Calculated properties

| Formula | Symmetry | Case | Functional | Result |
|---|---|---|---|---|
| α-Al2O3 | R-3c | defect pair of Zn at the Al position and La at the Al position, spin-1/2 center with charge 0 and roughly C1 symmetry | PBEsol on HSE06 geometries | net spin on all the Al atoms -0.01 electrons; net spin on all the La atoms 0.04 electrons; net spin on all the O atoms 0.96 electrons; net spin on all the Zn atoms 0.01 electrons |
| AlN | - | defect pair of C at the N position and C at the N position, q = +3, S = 1/2, approximate Cs symmetry | hybrid DFT (HSE06) | net spin on all the Al atoms 0.25 electrons; net spin on all the C atoms 0.62 electrons; net spin on all the N atoms 0.12 electrons |